Calculated properties

1. Zr₂LuTe₆ (space group P-31m), (0001)-oriented surface: GGA-PBE surface formation energy 0.03 J m-2
2. Na2CdCl4 (space group Pbam), (010) surface: r²SCAN+rVV10 EA (semi-local DFT) 3.29 eV, semilocal IP 7.65 eV
3. Ni₆GeSi₂ (space group P-62c): r²SCAN total magnetic moment per atom 0.00 μ_B/atom
4. Ge in Si(001) (strain +2%, Δμ_Sb = −0.65 eV): our DFT code (LDA) surface free energy 1.10 J m-2, clearing threshold in Δμ -0.942 eV, distance to the nearest phase boundary 0.28 eV, energy of segregation -0.0576 eV
5. BaLa4Y5 (space group P-6m2): GGA-PBE average volume per atom 36.2 Å³/atom
6. Os₂CaB₂ (space group Fddd), (111)-oriented surface: RPBE (remark: on (111), nearest to B and Os) Ea(N₂(g) dissociative adsorption, RPBE) 0.46 eV, RPBE energy barrier for N₂ dissociation from the molecularly adsorbed state 1.66 eV, RPBE transition-state energy for N₂ dissociation 0.46 eV, RPBE dissociative adsorption energy of N₂ (adjacent fragments) -1.19 eV
7. NaCN2H (space group Pbcm): r²SCAN ρ 1.84 g/cm3, signed distance to the hull of all other phases (positive above) 41 meV per atom, E_coh 4.47 eV per atom
8. HfSnO4 (space group Cmmm): r²SCAN+rVV10 average volume per atom 12.3 Å³/atom
9. PdMgAs (space group F-43m): r²SCAN average volume per atom 18.3 Å³/atom
10. GaAs, doped with 10^18.5 cm⁻³ Zn, grown at 1000 °C with anion share 0: VASP (PBEsol with hybrid band edges) log10 of the hole concentration in cm⁻³ 18.50, acceptor level above the valence band maximum 0.0223 eV, log₁₀ of the concentration of compensating charges in cm⁻³ 14.89, supersaturation of the dopant -0.574 eV
11. NaGeSbTe₃ (space group P3m1): r²SCAN+rVV10 average volume per atom 29.6 Å³/atom
12. AlPt₂Sr₂ (space group Immm): GGA-PBE total magnetic moment per atom 0.00 μ_B/atom
13. GaP with 4×10¹⁴ cm⁻³ Mg at +0.43% strain: VASP (r²SCAN) impurity ionization energy 46.3 meV, rms radial extent 2.44 nm, freeze-out temp. 74.4 K
14. Pt3P2 (space group Ibam), compare: mixture: DFT-LDA V0 (LDA) 14.96 Å³/atom, formation energy in the local density approximation -0.453 eV per atom
15. LaLiSb (space group F-43m), (111)-oriented surface: r²SCAN surface formation energy 0.51 J m-2
16. RhScSi (space group Pnma), (001)-oriented surface: r²SCAN work function φ 2.95 eV
17. Be3Ga7AlI16 (space group P1), (20-1) surface, against: Si: HSE06, with the vacuum from r²SCAN+rVV10 ionisation energy calculated with HSE06 5.77 eV, electron affinity χ calculated with HSE06 2.90 eV
18. wurtzite AlP (space group P63mc): HSE calculated E_gap 2.67 eV [experimental value: AlP (phase not stated): band gap = 2.45 eV (approximate)]
19. Zr₃CuPS₄ (space group P2/m), element: Cu, temperature: 600, vacancies: 0: PET-MAD, by classical dynamics (remark: an upper limit) log₁₀ of the copper tracer diffusion coefficient D* (or its upper limit) in the pristine crystal at 600 K, from MD with a universal interatomic potential -5.32 cm²/s
20. Ge–Si center in GaN: VASP (PBE+U) trap energy measured from the top of the valence band 1.204 eV, DLTS peak position 776 K, PL energy 1.78 eV, Cn,rad 1.39 10⁻¹³ cm³/s
21. lead fluoroiodide (space group P4/nmm): r²SCAN electron DOS mass 0.39 m_e, effective electron mass mn* in the direction of lowest mass 0.33 m_e, m*e along the heaviest axis 0.57 m_e, energy separation to the next conduction band at the CBM 1.72 eV, hole density-of-states effective mass 0.79 m_e, mh* along the lightest direction 0.81 m_e
22. L12 Pb₃La (space group Pm-3m): GGA-PBE formation enthalpy -0.44 eV per atom [experimental value: formation enthalpy = -49.18 kcal/mol, or -0.5332 eV/atom (AuCu3 type, 298 K, DTA)]
23. Rh₂BiRbO₆ (space group R-3): DD-r²SCANH with spin-orbit coupling Eg^dir − Eg (DD-r2SCANH) 0.31 eV
24. Ga₂BaH₂ (space group P-3m1), face: (0 0 1): a learned potential, on slabs that it relaxed and DFT didn't ⟨γ⟩_Wulff (MLIP-relaxed slabs, not DFT-relaxed) 0.90 J m-2, area fraction of the dominant facet family in the Wulff shape (MLIP-relaxed slabs, no DFT relaxation) 31 %, flatness of the Wulff construction from slabs optimized with a machine-learned interatomic potential and not with DFT 1.19, elongation of the Wulff polyhedron based on surface slabs relaxed by a machine-learned force field instead of DFT 1, Wulff shape sphericity (MLIP-relaxed slabs, no DFT relaxation) 0.94, relative area of the {001} form in the equilibrium morphology (slabs optimised with a machine-learning force field, not by DFT) 5 %